Computed values

PBE gives Ta$_4$NbWCN$_5$ in Pm, No. 6 (+1.5% uniaxial strain along [010]) a N(E) within ~0.4 eV of E$_F$ of 0.152 states/eV per atom, a strain energy of 4.630 meV/atom and an axial stress under uniaxial loading (tensile positive) of 8.610 GPa.
PBE predicts that MnPdGe in P$\bar{6}$2m, No. 189 (spins ferromagnetic) has a N(E) within ~0.4 eV of E$_F$ of 0.434 states/eV per atom, a spin polarization ratio near the Fermi energy of -43.76 % and a maximum site-projected spin moment of 3.423 μ_B.
revPBE predicts that Co$_2$Si in Fm$\bar{3}$m, No. 225 (no spin) (remark: doubtful) has a N(E) within ~0.4 eV of E$_F$ of 1.284 states/eV per atom.
PBEsol gives TiW3Al2C2 in P-3m1 (P-3m1 order with 17% unlike pairs) a N(E) within ~0.4 eV of E$_F$ of 0.458 states/eV per atom, a total-energy difference E − E(ordered P3m1) of 0.573 meV/atom, a Voigt–Reuss–Hill shear modulus of 124.2 GPa, an E$_{VRH}$ of 310.6 GPa and a highest Gamma-point phonon wavenumber of the calculated cell of 709.7 cm⁻¹.
PBE predicts that ordered Zr$_{0.5}$Ti$_{4.5}$Ge$_3$ in Amm2, No. 38 (at 9 GPa) has a N(E) within ~0.4 eV of E$_F$ of 0.702 states/eV per atom.
LDA gives Ir$_{11}$Ni in P$\bar{6}$m2, No. 187 a N(E) within ~0.4 eV of E$_F$ of 1.301 states/eV per atom.
PBE predicts that LiTiS2 in C2/m (on the lattice of LiCrS2) has a N(E) within ~0.4 eV of E$_F$ of 0.462 states/eV per atom.
PBE gives orthorhombic TiNiSi (-1.5% biaxial strain in the (100) plane) a N(E) within ~0.4 eV of E$_F$ of 0.537 states/eV per atom, a strain energy of 6.690 meV/atom and a direction-averaged in-plane stress σ$_{ip}$ (positive for tension) of -5.309 GPa.
PBE+D3(BJ) gives TiSnS$_4$ in C2/m, No. 12 a N(E) within ~0.4 eV of E$_F$ of 0.205 states/eV per atom.
PBEsol gives NiZn5O6 in P3m1 a N(E) within ~0.4 eV of E$_F$ of 0.180 states/eV per atom, a spin polarization ratio near the Fermi energy of -75.93 % and a maximum site-projected spin moment of 1.527 μ_B.
rev-vdW-DF2 predicts that Sn4C9Si3 in P3m1 (at 6 GPa) has a N(E) within ~0.4 eV of E$_F$ of 0.165 states/eV per atom.
PBE predicts that MnFePtNi$_9$ in P4mm, No. 99 has a N(E) within ~0.4 eV of E$_F$ of 1.126 states/eV per atom, a spin polarization ratio near the Fermi energy of -40.13 % and a maximum site-projected spin moment of 3.254 μ_B.
PBEsol predicts that Pt$_3$Cd$_7$ in Im$\bar{3}$m, No. 229 (on the lattice of Pt3In7) has a N(E) within ~0.4 eV of E$_F$ of 0.392 states/eV per atom.
PBEsol predicts that L12 Fe$_3$Pd in Pm$\bar{3}$m, No. 221 (no spin) has a N(E) within ~0.4 eV of E$_F$ of 1.862 states/eV per atom.
r2SCAN gives ZrMn$_4$Al$_8$ in I4/mmm, No. 139 (at 2 GPa) a N(E) within ~0.4 eV of E$_F$ of 0.522 states/eV per atom.
r2SCAN gives thiospinel CuTi2S4 in Fd-3m (-1% biaxial strain in the (001) plane) (remark: doubtful) a N(E) within ~0.4 eV of E$_F$ of 0.451 states/eV per atom.
LDA predicts that L10 MnIr in P4/mmm has a N(E) within ~0.4 eV of E$_F$ of 1.052 states/eV per atom and a maximum site-projected spin moment of 1.985 μ_B.
rev-vdW-DF2 predicts that Sn6S in P-31c (-0.5% biaxial strain in the (0001) plane) has a N(E) within ~0.4 eV of E$_F$ of 0.515 states/eV per atom and a direction-averaged in-plane stress σ$_{ip}$ (positive for tension) of -0.442 GPa.
PBEsol gives HfZr$_3$Mo$_2$N$_6$ in P$\bar{3}$m1, No. 164 (-0.5% biaxial strain in the (11-20) plane) a N(E) within ~0.4 eV of E$_F$ of 0.418 states/eV per atom, a strain energy of 1.147 meV/atom and a direction-averaged in-plane stress σ$_{ip}$ (positive for tension) of -3.016 GPa.
LDA predicts that Zr$_4$GeSb$_7$ in Pm, No. 6 (+1.6% biaxial strain in the (001) plane) has a N(E) within ~0.4 eV of E$_F$ of 0.331 states/eV per atom.
LDA (VWN) predicts that Ti$_3$V$_2$Ge$_3$ in P6$_3$/mcm, No. 193 (+1.6% uniaxial strain along [0001], other dimensions held) has a N(E) within ~0.4 eV of E$_F$ of 0.780 states/eV per atom.
PBE+D3(BJ) predicts that W$_2$Mo$_2$Se$_3$Te$_5$ in Pm, No. 6 (+1% uniaxial strain along [010]) has a N(E) within ~0.4 eV of E$_F$ of 0.334 states/eV per atom, a strain energy of 0.559 meV/atom and an axial stress under uniaxial loading (tensile positive) of 0.978 GPa.
PBE predicts that MgMnCo$_2$Ag$_2$ in P2$_1$/m, No. 11 has a N(E) within ~0.4 eV of E$_F$ of 0.915 states/eV per atom, a spin polarization ratio near the Fermi energy of -23.73 % and a maximum site-projected spin moment of 2.881 μ_B.
r2SCAN+rVV10 predicts that PdPt$_2$Te$_3$ in Cmc2$_1$, No. 36 has a N(E) within ~0.4 eV of E$_F$ of 0.511 states/eV per atom.
WC gives Ag$_5$Pb$_2$O$_6$ in P$\bar{3}$1m, No. 162 (-1% biaxial strain in the (11-20) plane) a N(E) within ~0.4 eV of E$_F$ of 0.118 states/eV per atom.
PBE gives HfNb$_7$C$_2$N$_6$ in Pmm2, No. 25 (at 5 GPa) a N(E) within ~0.4 eV of E$_F$ of 0.432 states/eV per atom.
LDA gives LuCu4Al8 in I4/mmm (+1% biaxial strain in the (001) plane) a N(E) within ~0.4 eV of E$_F$ of 0.274 states/eV per atom.
vdW-DF-C09 predicts that Hf2ZrSnSe8 in P2/m (on the lattice of Hf2ZrSnS8) has a N(E) within ~0.4 eV of E$_F$ of 0.169 states/eV per atom.
PBEsol gives Pd$_4$Au$_3$Ag$_2$Sn$_3$ in P$\bar{3}$m1, No. 164 a N(E) within ~0.4 eV of E$_F$ of 0.395 states/eV per atom.
PBEsol gives VNbN2 in P3m1 (at 10 GPa) a N(E) within ~0.4 eV of E$_F$ of 0.542 states/eV per atom.
PBEsol gives SnSi$_{11}$ in P3m1, No. 156 (remark: doubtful) a N(E) within ~0.4 eV of E$_F$ of 0.080 states/eV per atom.
PBE predicts that MoMnHgAl$_9$ in P$\bar{6}$m2, No. 187 has a N(E) within ~0.4 eV of E$_F$ of 0.607 states/eV per atom.